orthorhombic LaMg$_{2}$Pt$_{2}$ (Fmmm, #69) by vdW-DF-C09 -> density of states within about 0.4 eV of the Fermi level 0.488 states/eV per atom
tetragonal CMo$_{2}$PrSi$_{2}$ (P4/mmm, #123) by v2-sregTM -> density of states within about 0.4 eV of the Fermi level 0.520 states/eV per atom
trigonal Ba$_{3}$NaO$_{9}$Ta$_{2}$ (P$\bar{3}$m1, #164) by PBEsol+SOC -> density of states within about 0.4 eV of the Fermi level 0.654 states/eV per atom
rhombohedral Ge$_{3}$Si$_{10}$Sn (R3m, #160), neutral germanium vacancy (site 1 of 3), 42-atom supercell by r2SCAN -> density of states within about 0.4 eV of the Fermi level 0.101 states/eV per atom
triclinic Ni$_{2}$P$_{3}$Zr$_{2}$ (P$\bar{1}$, #2) by HSE12s -> density of states within about 0.4 eV of the Fermi level 0.293 states/eV per atom
trigonal Co$_{2}$Fe$_{3}$Ni$_{5}$ (P3m1, #156) by HSE06 -> density of states within about 0.4 eV of the Fermi level 0.461 states/eV per atom, spin polarisation near the Fermi level -53.53 %, largest spin moment on one atom 3.120 μB
YIr2Si2 (Cmme), Hf substituting for Y, 1 in 6 by r2SCAN -> density of states within about 0.4 eV of the Fermi level 0.410 states/eV per atom
TaFe2Sn (Fm-3m) by WC (remark: not the ground state) -> density of states within about 0.4 eV of the Fermi level 0.768 states/eV per atom, spin polarisation near the Fermi level 45.67 %, largest spin moment on one atom 0.678 μB
triclinic Ni$_{3}$W$_{4}$ (P1, #1) by WC -> density of states within about 0.4 eV of the Fermi level 0.905 states/eV per atom
tetragonal Au$_{3}$Ga$_{4}$La$_{2}$Zn (P$\bar{4}$m2, #115), gallium-site indium (site 1 of 3), 1 out of 16 by r2SCAN -> density of states within about 0.4 eV of the Fermi level 0.426 states/eV per atom
moncheite (PtTe$_{2}$) by HSE06 -> density of states within about 0.4 eV of the Fermi level 0.284 states/eV per atom
Pd2In3 (P-3m1), Cd substituting for In (6-fold site), 1 in 18 by HSE06 -> density of states within about 0.4 eV of the Fermi level 0.241 states/eV per atom
orthorhombic LaO$_{3}$Yb (Pnma, #62) by HSE06 -> density of states within about 0.4 eV of the Fermi level 0.453 states/eV per atom
alpha-CTa$_{2}$ (P$\bar{3}$m1, #164), tantalum-site lanthanum, 1 out of 18 by PBEsol -> density of states within about 0.4 eV of the Fermi level 0.438 states/eV per atom
B2 BeCu, beryllium-site silicon, 1 out of 16 by r2SCAN -> density of states within about 0.4 eV of the Fermi level 0.236 states/eV per atom
tetragonal AgPd$_{2}$Zr (P4/mmm, #123), neutral palladium vacancy, 32-atom supercell by r2SCAN -> density of states within about 0.4 eV of the Fermi level 0.416 states/eV per atom
Hf2Zr7TiZn10 (I4mm) by r2SCAN -> density of states within about 0.4 eV of the Fermi level 0.463 states/eV per atom, energy of mixing from HfZr4Zn5 and HfTi4Zn5 in the P4/mmm structure 5.185 meV/atom
triclinic Ba$_{9}$In$_{4}$N (P$\bar{1}$, #2), neutral barium vacancy (3-fold site), 28-atom supercell by v2-sregTM -> density of states within about 0.4 eV of the Fermi level 1.072 states/eV per atom
trigonal CuYZn (P31m, #157) by HISS -> density of states within about 0.4 eV of the Fermi level 0.549 states/eV per atom
tetragonal GeHf$_{2}$ (I4/mcm, #140), hafnium-site indium, 1 out of 16 by HSEsol -> density of states within about 0.4 eV of the Fermi level 0.352 states/eV per atom
orthorhombic La$_{2}$Ni$_{9}$Si (Cmmm, #65), lanthanum-site yttrium, 1 out of 6 by rev-vdW-DF2 -> density of states within about 0.4 eV of the Fermi level 0.910 states/eV per atom
hexagonal CaP$_{4}$Ru$_{6}$ (P$\bar{6}$m2, #187), neutral nitrogen at an interstitial site, 33-atom supercell by BEEF-vdW -> density of states within about 0.4 eV of the Fermi level 0.578 states/eV per atom
orthorhombic Ag$_{3}$Au$_{3}$Ti$_{4}$ (Cmmm, #65) by r2SCAN -> density of states within about 0.4 eV of the Fermi level 0.662 states/eV per atom, spin polarisation near the Fermi level 25.42 %, largest spin moment on one atom 0.742 μB
L12 FePd$_{3}$, iron-site zirconium, 1 out of 8 by PBEsol -> density of states within about 0.4 eV of the Fermi level 0.986 states/eV per atom, spin polarisation near the Fermi level -41.29 %, largest spin moment on one atom 3.360 μB
trigonal Hf$_{6}$IrSb$_{2}$ (P31m, #157), antimony-site indium, 1 out of 6 by optB88-vdW -> density of states within about 0.4 eV of the Fermi level 0.727 states/eV per atom
Sc3CuZn3Si2 (P-62m) by MS2 -> density of states within about 0.4 eV of the Fermi level 0.304 states/eV per atom
tetragonal CuPd$_{6}$Pt (P4/mmm, #123) by HISS -> density of states within about 0.4 eV of the Fermi level 0.944 states/eV per atom
Y2AgCu4Ga3 (C222) by PBEsol -> density of states within about 0.4 eV of the Fermi level 0.545 states/eV per atom
MnAl6 (Cmcm) by WC -> density of states within about 0.4 eV of the Fermi level 0.330 states/eV per atom
CrPd5Ru3 (Imm2) by AM05 -> density of states within about 0.4 eV of the Fermi level 1.087 states/eV per atom
monoclinic Mo$_{3}$S$_{2}$Te$_{6}$W (Pm, #6) by HSE06+D3(BJ) -> density of states within about 0.4 eV of the Fermi level 0.191 states/eV per atom
rhombohedral In$_{14}$Ni$_{3}$Pd$_{3}$ (R3m, #160), indium-site thallium (next to 4 In and 3 Ni), 1 out of 28 by HSE06 -> density of states within about 0.4 eV of the Fermi level 0.203 states/eV per atom